DFT results

formula, space group, case, functional, result
In32Sb2Te15S31, Cm, -, HSEsol, E_f -0.53 eV/atom
BaSe3S4, P-1, -, r2SCAN+rVV10, magnetic moment per atom 0.00 μ_B/atom
Mn2Fe3, C2/c, -, DFT-r2SCAN, cell volume per atom 13.3 Å³/atom
Ba3ScHfZrO8F, "Amm2, #38", -, DFT-HSE06, computed minimum direct band gap 5.11 eV; D_calc 6.64 g/cm^3; formation energy ΔEcp relative to the most competing phases 24 meV/atom
Sc14Hf3Zn31, P3m1, -, DFT-r2SCAN, E_f -0.35 eV/atom
Sr8Al12SnO24, "Pm-3m, #221", beryllium-on-aluminum substitution (Be_{Al}), "derived from HSE06, and from the study of a defect (r2SCAN, against HSE06's band edges, with one trapped carrier's self-interaction removed)", distance from the dopant's acceptor transition level to the nearer of the VBM and CBM 0.77 eV
MgScCrS4, Imma, -, DFT-r2SCAN, cell volume per atom 20.2 Å³/atom
pyrite-type palladium diarsenide, -, -, r2SCAN+rVV10, magnetic moment per atom 0.00 μ_B/atom
RbSr7Cu4(AsO4)7(SO4), "Pm, #6", -, r2SCAN+U, magnetic moment per atom 0.00 μ_B/atom
LaTi6N9, P-31m, -, DFT-r2SCAN, shear elastic modulus 90 GPa; Young's modulus E 230 GPa
Ag2SiSe3, "Cmc21, #36", -, r2SCAN+rVV10, K0 47 GPa
Ba2Pd3PtTl2In2, "C2, #5", (10-1) surface plane, DFT-r2SCAN, surface energy 0.66 J m-2
spinel cadmium indium selenide, -, -, DFT-r2SCAN, cell volume per atom 26.7 Å³/atom
Be2PCl, Pna21, -, DFT-HSE06, magnetic moment per atom 0.00 μ_B/atom
bismuth tantalate, "P-1, #2", (001) surface plane, DFT-r2SCAN, surface energy 0.74 J m-2
CaHg2O2, "C2/c, #15", -, DFT-r2SCAN, D_calc 8.33 g/cm^3; formation energy ΔEcp relative to the most competing phases 29 meV/atom; cohesive energy (E_coh) 3.25 eV/atom